r2SCAN run on C1 Hf1 N2 Nb2 [I4mm, no. 107] finished: D(E) averaged from about 0.2 eV below to about 0.2 eV above EF = 0.284 states/eV per atom
BLYP run on Al1 La9 Sn2 [P4/mmm, no. 123], neutral Al_La defect (site 1 of 4), 24-atom cell, chemical potentials of the pure elements (remark: doubtful: it includes the strain energy of another functional's geometry) finished: energy of formation = -0.74 eV
PBEsol run on Cd1 Hg1 Mg2 Se1 Te3 [Pm, no. 6] finished: theoretical band-gap energy = 0.99 eV
LDA run on Al3 As2 Ga3 P4 [P3m1, no. 156], neutral Vac_Ga defect (site 1 of 3), periodic cell with 48 atoms (remark: doubtful: the moment doesn't fit the electron count, so bands are partly filled on this k-mesh) finished: total spin magnetic moment of the cell = 0.822 μB, maximum site-projected spin moment = 0.186 μB
r2SCAN run on Ag2 Pd1 Sn1 [P-6m2, no. 187] finished: lattice parameter along the a axis = 3.056 Å, unit cell dimension c = 9.291 Å
HSE06 run on Br1 Cl1 Cu1 O2 Sr2 (1 0 0) [I4mm, no. 107], t_film = 5.9 Å finished: D(E) averaged from about 0.2 eV below to about 0.2 eV above EF = 0.058 states/eV per atom
r2SCAN+D3(BJ)-ATM run on Ba2 H1 I1 O1 (1 0 0) [C2/m, no. 12], t_film = 6.1 Å finished: ionization energy = 5.24 eV
AM05 run on O8 Sr3 Ta2 [R-3m, no. 166] finished: theoretical width of the largest electronic gap close to EF = 4.229 eV, theoretical energy gap between occupied and unoccupied states = 4.229 eV